Calculated properties

r²SCAN+U+rVV10 run on (NH4)2Ni(H2P2O7)2·2H2O [P-1, #2] finished: per-atom electron population of the occupied P(3p) states = 1.1, phosphorus 3p band centre (filled states only, valence band top at zero) = -5.69 eV, per-atom electron population of the occupied O(2p) states = 5.0, oxygen 2p band centre (filled states only, valence band top at zero) = -3.36 eV